{"compound": "cubic Cs₂O", "space_group": "Fm3̄m, cubic", "method": "AFQMC on cohesion (against r²SCAN)", "AFQMC correction to the cohesive energy [eV/atom]": 0.08}
{"compound": "cubic RhAsS", "space_group": "P2₁3, cubic", "method": "r²SCAN", "volume per atom [Å^3/atom]": 16.3}